| Crystal | Space group | System | Method | Result |
|---|---|---|---|---|
| monoclinic CoSb2 | - | +2.4% uniaxial strain along [100] | GGA-PBEsol | DOS near E_F (about ±0.4 eV) 0.293 states/eV per atom; elastic strain energy 5.644 meV per atom; uniaxial stress (tension positive) 4.066 GPa |
| Hf3MoS8 | P-3m1 | - | rVV10 | DOS near E_F (about ±0.4 eV) 0.258 states/eV per atom; G_VRH 27.49 GPa; E_VRH 67.71 GPa; C11 140.3 GPa; C12 28.75 GPa; C13 12.26 GPa |
| Cr1 O8 V3 | Cmmm | - | GGA-PBEsol | DOS near E_F (about ±0.4 eV) 0.461 states/eV per atom; spin polarization ratio near the Fermi energy 66.68 %; largest single-site spin moment (m_max) 1.996 μ_B |
| C3 N3 Nb1 Ti5 | Cm | -2.4% uniaxial strain along [100], other dimensions held | GGA-PBEsol | DOS near E_F (about ±0.4 eV) 0.324 states/eV per atom; elastic strain energy 10.05 meV per atom; uniaxial stress (tension positive) -13.50 GPa |
| Au4 In7 Sb1 | Amm2 | at 2 GPa | GGA-PBEsol | DOS near E_F (about ±0.4 eV) 0.317 states/eV per atom |
| GeInGa3Te7 | P3m1 | on the lattice of GeBiGa3Te7 | r2SCAN+rVV10 | DOS near E_F (about ±0.4 eV) 0.353 states/eV per atom |
| Co3 O6 Pd1 Pt2 | C2/m | - | GGA-PBEsol | DOS near E_F (about ±0.4 eV) 0.270 states/eV per atom |
| Co4Al3Fe | P4/mmm | P4/mmm order with 50% unlike pairs | GGA-PBE | DOS near E_F (about ±0.4 eV) 0.450 states/eV per atom; spin polarization ratio near the Fermi energy 23.36 %; largest single-site spin moment (m_max) 2.737 μ_B; relative energy vs. Im-3m ordering -1.130 meV per atom |
| Nb5 Si3 | P6_3/mcm | - | optB88-vdW | DOS near E_F (about ±0.4 eV) 0.710 states/eV per atom |
| ZrCo6Ge6 | P6/mmm | +6.75% shear strain between [0001] and [1-100] | r²SCAN | DOS near E_F (about ±0.4 eV) 0.599 states/eV per atom; elastic strain energy 17.70 meV per atom; τ 6.451 GPa |
| Co4 Fe3 Ge3 Ni2 | P-3m1 | on the lattice of Fe3Co4Ni2Si3 | LDA | DOS near E_F (about ±0.4 eV) 1.087 states/eV per atom; spin polarization ratio near the Fermi energy -53.96 %; largest single-site spin moment (m_max) 2.601 μ_B |
| hP12-WB2 | P6_3/mmc | -1.6% biaxial strain in the (10-10) plane | GGA-PBEsol | DOS near E_F (about ±0.4 eV) 0.258 states/eV per atom |
| Sn3Si4C3Ge4 | R3m | at 2 GPa | rVV10 | DOS near E_F (about ±0.4 eV) 0.291 states/eV per atom |
| Nb1 S10 Ta3 | Pmm2 | - | revPBE | DOS near E_F (about ±0.4 eV) 0.465 states/eV per atom |
| C4 Nb5 Ti1 W2 | Pm | - | AM05 | DOS near E_F (about ±0.4 eV) 0.428 states/eV per atom |
| C5 Ge1 Si5 Sn1 | P3m1 | +0.5% biaxial strain in the (0001) plane | GGA-PBE | DOS near E_F (about ±0.4 eV) 0.117 states/eV per atom; elastic strain energy 0.599 meV per atom; average in-plane stress (σ_xx + σ_yy)/2 (tensile > 0) 1.346 GPa |
| Co4 Ru1 Si10 | Immm | - | GGA-PBE | DOS near E_F (about ±0.4 eV) 0.422 states/eV per atom |
| Co9 Ta2 Ti1 | P4/mmm | at 5 GPa | GGA-PBEsol | DOS near E_F (about ±0.4 eV) 1.115 states/eV per atom |
| Ag3 Au7 Bi3 Sn2 | P3m1 | at 4.5 GPa | GGA-PBEsol | DOS near E_F (about ±0.4 eV) 0.345 states/eV per atom |
| W3MoGeSi7 | Pm | -3% biaxial strain in the (010) plane, other dimensions held | GGA-PBEsol | DOS near E_F (about ±0.4 eV) 0.116 states/eV per atom; elastic strain energy 51.07 meV per atom; average in-plane stress (σ_xx + σ_yy)/2 (tensile > 0) -21.73 GPa |
| HfNb5CN5 | P3m1 | at 4 GPa | GGA-PBE | DOS near E_F (about ±0.4 eV) 0.406 states/eV per atom |
| C1 W1 | P6_3mc | - | r²SCAN | DOS near E_F (about ±0.4 eV) 0.504 states/eV per atom |
| Au10 Ba1 Sr1 | P6/mmm | - | r²SCAN | DOS near E_F (about ±0.4 eV) 0.355 states/eV per atom |
| As1 O1 Ta1 | P2_1/c | - | GGA-PBEsol | DOS near E_F (about ±0.4 eV) 0.402 states/eV per atom |